compound, symmetry, case, method, average volume per atom [Å3/atom]
PbHfBa₂O₆, No. 123, +2.4% uniaxial strain along [001], PET-OMAD-S+D3(BJ) (machine-learned potential), 14.9
Ti₂CaBaO₆, No. 99, +1% biaxial strain in the (001) plane, PBE, 13.0